Computed values

compound	symmetry	theory	result	lab value
MnSn3Te4	Pm-3m	r2SCAN+rVV10	density 6.39 g/cm³; energy above competing phases 53 meV/atom; cohesive energy 3.28 eV/atom; states at Fermi level 0.01 per eV per atom	-
MgIn2SiP4	I-42m, No. 121	DFT (r2SCAN)	density 3.63 g/cm³; energy above competing phases 7 meV/atom; cohesive energy 3.54 eV/atom	-
RbZnP	P4/nmm, No. 129	r2SCAN+rVV10	density 4.26 g/cm³; energy above competing phases 46 meV/atom; cohesive energy 2.52 eV/atom	-
CsCu3Te2	P-3m1, No. 164	r2SCAN+rVV10	density 4.85 g/cm³; energy above competing phases 161 meV/atom; cohesive energy 3.31 eV/atom	-
Hf2In3CCl2	P-3m1	r2SCAN+rVV10	density 7.58 g/cm³; energy above competing phases 30 meV/atom; cohesive energy 5.01 eV/atom; states at Fermi level 0.27 per eV per atom	-
Cs4MgBr6	I4/mcm, No. 140	DFT (r2SCAN)	density 3.49 g/cm³; energy above competing phases 29 meV/atom; cohesive energy 3.07 eV/atom	-
InTeI	P63mc	r2SCAN+rVV10	density 5.15 g/cm³; energy above competing phases 24 meV/atom; cohesive energy 2.71 eV/atom	InTeI (monoclinic, P21/c): density = 5.07 g/cm³ (experimental density, not X-ray)
Tl2HgGeSe4	I-42m, No. 121	r2SCAN+rVV10	density 7.66 g/cm³; energy above competing phases -15 meV/atom; cohesive energy 2.94 eV/atom	density = 7.716 g/cm³ (tetragonal, calculated from X-ray cell)